Crystal & Space group & System & Method & Remark & Result \\
\hline
CaIrSn3 & I4mm & - & SG4 & - & density of states within about 0.2 eV of the Fermi energy 0.366 states/eV per atom \\
ScZrSnN & P-3m1 & on the lattice of ScTiSnN & DFT (PBEsol) & - & density of states within about 0.2 eV of the Fermi energy 0.300 states/eV per atom \\
tungsten mononitride & Pnma & - & optB86b-vdW & - & density of states within about 0.2 eV of the Fermi energy 0.418 states/eV per atom; relative total energy (Cm phase taken as zero) 139.8 meV per atom \\
Nb3Pd2 & I4/mmm & - & DFT-LDA & - & density of states within about 0.2 eV of the Fermi energy 0.763 states/eV per atom \\
MoSi2-type Au2Al & - & +1% biaxial strain parallel to (001), zero out-of-plane strain & HSE12 & - & density of states within about 0.2 eV of the Fermi energy 0.204 states/eV per atom; Fermi-surface average of v_F 13.50 10⁵ m/s; strain energy E_s 2.997 meV per atom; half-trace of the in-plane stress tensor (compression negative) 2.880 GPa \\
AlB3P2As2 & P3m1 & +2% biaxial strain in the (0001) plane & WC & - & density of states within about 0.2 eV of the Fermi energy 0.101 states/eV per atom \\
MnPd2Pb & Fm-3m & +1.2% equibiaxial strain in (001) & DFT (PBEsol) & - & density of states within about 0.2 eV of the Fermi energy 0.498 states/eV per atom; Fermi-surface average of v_F 6.077 10⁵ m/s; DOS spin polarization near E_F -9.41 %; maximum atom-resolved spin moment 4.030 Bohr magnetons; strain energy E_s 0.470 meV per atom; half-trace of the in-plane stress tensor (compression negative) 0.373 GPa \\
Ru2PtNi & P4mm & - & hybrid DFT (HSE06) & - & density of states within about 0.2 eV of the Fermi energy 0.840 states/eV per atom; Fermi-surface average of v_F 5.404 10⁵ m/s \\
Zr2MoPd & P4/mmm & - & DFT (r2SCAN) & - & density of states within about 0.2 eV of the Fermi energy 0.612 states/eV per atom; Fermi-surface average of v_F 4.007 10⁵ m/s \\
Ni2In-type Zr2Al & - & - & DFT-LDA & - & density of states within about 0.2 eV of the Fermi energy 0.905 states/eV per atom \\
TiPd2Sn & P4/mmm & - & r2SCAN+D3(BJ)-ATM & - & density of states within about 0.2 eV of the Fermi energy 0.321 states/eV per atom; Fermi-surface average of v_F 5.569 10⁵ m/s \\
1T-niobium ditelluride & - & external pressure of 2 GPa & r2SCAN+D3(BJ) & - & density of states within about 0.2 eV of the Fermi energy 0.616 states/eV per atom; Fermi-surface average of v_F 4.691 10⁵ m/s \\
Nb4W & I4/m & +1.5% biaxial strain parallel to (001), zero out-of-plane strain & DFT (r2SCAN) & - & density of states within about 0.2 eV of the Fermi energy 1.178 states/eV per atom; strain energy E_s 10.45 meV per atom; half-trace of the in-plane stress tensor (compression negative) 6.018 GPa \\
NbCoRuSi2 & I-4m2 & - & HSE12 & doubtful: the cells may be in different spin or electronic states, so their differences needn't come from the stated change & density of states within about 0.2 eV of the Fermi energy 0.348 states/eV per atom \\
AgSn & Cmcm & - & hybrid DFT (HSE06) & - & density of states within about 0.2 eV of the Fermi energy 0.322 states/eV per atom \\
TiRhCuGa & F-43m & -2.4% equibiaxial strain in (111) & DFT (PBEsol) & - & density of states within about 0.2 eV of the Fermi energy 0.782 states/eV per atom; Fermi-surface average of v_F 2.814 10⁵ m/s; strain energy E_s 15.35 meV per atom; half-trace of the in-plane stress tensor (compression negative) -7.400 GPa \\